Calculated properties

compound  symmetry  case  functional  remark  result
Ca2CuZn2P3  P63/mmc  Cu-on-Zn antisite (Cu_Zn), growth conditions giving the lowest defect formation energy  r2SCAN with HSE06 band edges  further charges may be stable  energy of formation for net charge -1 with the electron chemical potential at the VBM -0.02 eV
bismuth pyrotitanate (Bi2Ti2O7)  C2/m  vacant O site (Va_O), crystallographic position 8j, x/a = 0.23, y/b = 0.33, z/c = 0.74  r2SCAN with HSE06 band edges  further charges may be stable  (0/+2) CTL above the VBM 2.89 eV; (0/+2) CTL below the CBM 0.97 eV; (-1/0) CTL above the VBM 3.27 eV; (-1/0) CTL below the CBM 0.59 eV; (-2/-1) CTL above the VBM 3.54 eV; (-2/-1) CTL below the CBM 0.32 eV
LuWO4Cl  P-1  (001) surface, ending in O over W  r2SCAN  -  outward relaxation of surface O atoms relative to the slab center -0.09 Å
BaCaNi  C2/m  -  r2SCAN+rVV10  -  saturation magnetization 0.014 T; spin polarization at the Fermi level -20 %
C12H12CdI2N6  P-1  (11-1) surface plane, top layer 2 H, then 2 H and C2I  r2SCAN+rVV10  -  outward relaxation of surface H atoms relative to the slab center -0.15 Å
ZrO2  Pca21  Li on Zr's site  HSE06  further charges may be stable  (0/+1) CTL above the VBM 1.09 eV; (0/+1) CTL below the CBM 4.41 eV; (-1/0) CTL above the VBM 1.15 eV; (-1/0) CTL below the CBM 4.36 eV; (-3/-1) CTL above the VBM 1.73 eV; (-3/-1) CTL below the CBM 3.78 eV
SrZn2(AsO4)2  P21/c  H at an interstitial site (H_i), growth conditions giving the lowest defect formation energy  r2SCAN with HSE06 band edges  -  energy of formation for net charge +1 with the electron chemical potential at the VBM -2.21 eV; energy of formation for net charge -1 with the electron chemical potential at the VBM 4.82 eV
zircon-type hafnium silicate  -  B at the Si position next to H at an interstitial site (B_Si–H_i)  HSE06  -  binding energy Eb for Fermi level at the valence band maximum (> 0 is attractive) 0.04 eV; binding energy Eb for Fermi level in the middle of the gap (> 0 is attractive) 1.25 eV; binding energy Eb for Fermi level at the conduction band minimum (> 0 is attractive) -0.79 eV; binding energy Eb for neutral pair from neutral constituents (> 0 is attractive) 6.19 eV